DFT results

With rev-vdW-DF2, we obtain for RuCl₂(CO)(ads) on RuAl(100) with Al termination a d_max(Ru-Cl) within the adsorbate of 2.68 angstrom.